First-principles data

Q: What does r2SCAN give for CaAl$_2$Si$_2$ (calcium aluminum silicide) [No. 164]?
A: The elastic modulus c$_{11}$ is 151 GPa, the elastic modulus c$_{12}$ is 42.2 GPa, the elastic modulus c$_{13}$ is 28.9 GPa, the elastic modulus c$_{33}$ is 109 GPa, the elastic modulus c$_{44}$ is 41.5 GPa and the elastic modulus c$_{14}$ is 8.2 GPa.